an N vacancy near the interface of SiO2 on Si3N4 (model 2) (4.9 Å from interface 2 on the amorphous Si$_{3}$N$_{4}$ side, bonded to 3 Si atoms, E$_{F}$ at the valence-band top of amorphous Si$_{3}$N$_{4}$, relative to molecular N$_{2}$) was studied in r2SCAN (remark: one site in one model; its rebonding leaves an atom further out short of a bond; not checked against measurements), where its E$_{form}$(q = +3) equals 0.53 eV. magnesium and tin co-doped GaN, hexagonal BN-like polymorph with planarity enforced, 25% and 25% of cation sites respectively (cell and ions relaxed to zero stress, single Ga$_{24}$Mg$_{12}$Sn$_{12}$N$_{48}$ SQS cell) was studied in r2SCAN+rVV10, where its effective number of nearest neighbors of Ga equals 3.7, its mean bond length around Ga equals 1.976 angstrom, its effective number of nearest neighbors of Mg equals 4.3, its mean bond length around Mg equals 2.117 angstrom, its effective number of nearest neighbors of Sn equals 4.5 and its mean bond length around Sn equals 2.100 angstrom. A Ti-for-B substitution (TiB) in cubic BAs (F$\bar{4}$3m) (total magnetization (μB): 1 for q = 0, 2 for q = -1) was studied in HISS, where its mass-weighted atomic displacement between the relaxed 0 and -1 charge states equals 0.55 amu^½ Å and its maximum atomic displacement between charge states 0 and -1 equals 0.02 angstrom. Within PBEsol ΔSCF on r2SCAN+rVV10 geometries, a surface O atom (bonded to H and Si, and to In of the adsorbate; donating an H bond to O; level with the adsorbate-free surface's top heavy atom) beside the adsorbed product of the step O-H* + InMe3 → O-InMe2* + CH4 on α-quartz SiO$_{2}$(10$\bar{1}$0) (vicinal silanol density 7.6 nm⁻²) (adsorbed at a surface density of 0.76 × 10¹⁴ per cm²) (remark: its lab check passed, but had no case like this; the product may have lower forms) is found to have an E$_{B}$(O 1s) (adsorbate-free surface E$_{vac}$ = 0, calibrated to one experimental line) of 538.64 eV and an O 1s core-level shift with respect to the substrate line of 0.56 eV. Within ωB97M-V with measured sublimation enthalpies, the reaction Ni(CH2CHCH2)Cp(g) + 8 HCOOH(g) → Ni(s) + 16 CO(g) + 13 H2(g) (remark: this method missed its lab check) is found to have a heat of reaction at 298 K (ΔH) of 10.76 eV. A F-for-O substitution complexed with an Y-for-Hf substitution (FO–YHf) in HfZrO$_{4}$ (Pc) (polar orthorhombic phase, Hf and Zr in alternate (001) planes, charge -1, spin 1/2, on the O site with 1 Hf and 2 Zr at a mean 2.11 Å, about C1 symmetry, nucleus: F with 2 Zr at 2.18 to 2.23 Å and 1 Y at 2.32 Å, part of the defect, 2.18 Å from the atom with the most spin) was studied in HSE06 (remark: this charge is never the stable one; in a test radical the isotropic part was over 25% off the all-electron value), where its isotropic ¹⁹F hyperfine coupling constant equals -3.37 MHz and its anisotropic ¹⁹F hyperfine constant b (A∥ = a + 2b) equals 7.57 MHz. Within RPBE//rev-vdW-DF2, the reaction Ni(CH2CHCH2)2* → Ni(CH2CHCH2)(CH2CCH2)* + H* on Si-terminated NiSi2(111) precovered with 5.2 CH3 per nm² (1.15 nm² cell) (remark: the surface itself rearranges; it binds differently on the clean surface) is found to have a change in apparent activation energy relative to the clean surface, both measured from the gas phase of 2.38 eV. Within r2SCAN, interstitial H in amorphous In-Sc oxide (In:Sc = 5:1) (charge +1, as a hydroxyl whose O is bonded to In at 2.14 Å, Sc at 2.17 Å, In at 2.35 Å, with the next O 1.63 Å from H) (remark: a learned potential made the glass; this method's wavenumbers just missed their lab check) is found to have a harmonic ν(O-H) of 2875 1/cm, a R_O-H of 1.007 angstrom and a H Bader charge of 0.63 e. The Al_Cu–Mo_Cu defect pair in Cu (Fm$\bar{3}$m) (108-atom host supercell) was studied in r2SCAN (remark: this method missed its lab check on indium's pairs in Cu and Ag), where its maximum binding energy among the configurations examined (attraction positive) equals 0.090 eV. Within DD-r2SCAN, Tc on Zr's site in monoclinic ZrO2 (P21/c) (net spin 1 μB at charge -2 and 2 μB at charge -3) (remark: the spin is unsure; a lower electronic state was found; one charge is never the lowest (negative U); one vibration describes it poorly; the host also self-traps holes; from an extrapolated curve; such barriers missed their lab check, and real ones can be far lower) is found to have a Marcus barrier height for hole trapping at the defect with charge -3 of 1.40 eV. NH2 adsorbed on amorphous Si3N4 with 4.3 F and 4.3 NH per nm² (coverage 0.86 per nm², intact) was studied in r2SCAN+rVV10 (remark: not checked against measurements; one small patch, and a learned potential made the glass; the surface is metastable, as it has a lower form; a bond of the surface opens), where its adsorption energy, negative when adsorption is favourable equals -1.77 eV. Pd on Ti's site in tetragonal SrTiO3 (I4/mcm) (net spin 1 μB at charge -1 and 2 μB at charge -2) was studied in r2SCAN + one-dimensional multiphonon theory with HSE06 coupling (remark: depends on the cell's size; may include a distortion of the host itself; from an extrapolated curve; other routes probably dominate; such values missed their lab check badly, and real capture can be far faster), where its direct multiphonon-emission cross section for valence-band hole capture at room temperature, q = -2 equals 1e-17 cm². the aqueous oxidation of the Si-Ge bond of SiH-Ge at a corner of a ten-atom cage cut from silicon and capped with H, as on a (111) face, with Si elsewhere (a cluster model of SiGe) by peracetic acid (3 further explicit waters, etchant at 1 mol/L, one-step oxidation) was studied in LC-ωPBE-D3(BJ)/SMD//B3LYP-D4 (remark: this method missed its lab check; the change with temperature is unreliable; ωB97M-V's barriers for Ge and SiGe are far above those from measured etch rates), where its per-bond log10 TST rate (rate in s⁻¹) for 1 M etchant at T = 80 °C equals -9.5. wurtzite AlN alloyed with Li and Ta at 4.17% and 4.17% of the cation sites, respectively (zero stress, single Al$_{44}$Li$_{2}$Ta$_{2}$N$_{48}$ SQS, homogeneous polarization switching via the nonpolar h-BN-like phase) was studied in LDA (remark: not checked against measurements), where its barrier height for polarization switching equals 126.9 meV per formula unit, its ΔE between final and initial polarization states, E$_{final}$ − E$_{initial}$, with dopants kept on their original sites equals 4.1 meV per formula unit and its P$_{s}$ along c (ΔP/2) equals 131.3 μC/cm². Within HSE06 + transition-state theory with a kT/h prefactor, a near-interface Si dangling bond with three C neighbours at nitrided SiO$_{2}$ on the (0001) and (000-1) faces of 4H-SiC (0.7 Å into the 4H-SiC from interface 1, the Si face, (0001), of 4H-SiC against nitrided SiO2, total charge 0, reaction: Si-H + NH3 → Si-NH2 + H2) (remark: one path at one site in one model; an end point may not be fully relaxed; the path dips below its start; not checked against measurements) is found to have a log10(k$_{f}$/s⁻¹) with zero-point energy correction at 125 °C of 8.0 and a log10(k$_{f}$/s⁻¹) with zero-point energy correction at 400 °C of 10.2. A Mg-for-Al substitution complexed with a Zn-for-Al substitution (MgAl–ZnAl) in corundum (Al$_{2}$O$_{3}$) (charge +1, spin 3/2, about C1 symmetry, nucleus: O with 3 Al at 1.88 to 1.99 Å and 1 Zn at 2.07 Å, 4.72 Å from the atom with the most spin) was studied in HSE06, where its oxygen-17 hyperfine interaction tensor eigenvalue closest to zero equals 3.57 MHz, its ¹⁷O HFC principal value A$_{ii}$ (second largest in magnitude) equals 3.87 MHz, its ¹⁷O principal hyperfine coupling constant (largest in magnitude) equals -39.2 MHz and its core correction A$_{1c}$ to the ¹⁷O Fermi-contact hyperfine coupling equals 12.1 MHz.